First-principles data

PET-MAD-S 1.6 (machine-learned potential) gives Ti5SiN8 (space group R-3m) a bulk modulus of 235 GPa.